When substitutional Fe on the Ga site at a pure-edge threading dislocation (b = a) in gallium nitride (GaN) in No. 186 (Burgers vector 1/3⟨11-20⟩, line along [0001], glide plane (1-100), core structure: 5/7 ring, one defect per 10.4 Å of line) is calculated with HSE06 on r²SCAN geometries (remark: not checked against measurements), the lowest-formation-energy charge state in the dislocation core, EF − EV = 51% of Eg is 1 e, the most stable charge state in the bulk with the Fermi level 51% of the way up the gap is 0.00 e, the +1/-1 charge-state transition energy at the dislocation core, referenced to the bulk valence band edge is 2.25 eV and the Fermi level above the bulk VBM at which the defect in the bulk changes between charge states 0 and -1 is 2.73 eV.
When the gas-phase reaction MoCl3(OiPr)2 → MoCl2(OiPr)2 + Cl is calculated with a collision-limit estimate on r²SCAN-D4//PBE0-D3(BJ) (remark: not checked against measurements), the log10 k∞ (s⁻¹), upper bound, 200 °C is -15.6, the log10 k∞ (s⁻¹), upper bound, 300 °C is -9.9 and the log10 k∞ (s⁻¹), upper bound, 400 °C is -5.9.
We ran r²SCAN+rVV10 on 1T-ZrS2 monolayer, free-standing, with one top-side S point vacancy and one Mg atom (as adsorbed, bottom-side approach) (remark: this method missed its lab check) and found that its height above the mid-plane of the sheet is -2.47 angstrom.
We ran harmonic transition-state theory on RPBE//rev-vdW-DF2 on the reaction Cu(CH3CH(CH2)CH3)* → Cu* + CH3CH(CH2)CH3* on Al-terminated θ-CuAl2(001) (remark: the surface itself rearranges) and found that its log10 of the backward rate constant in site⁻¹ s⁻¹ at 300 °C and unit coverages is 8.6.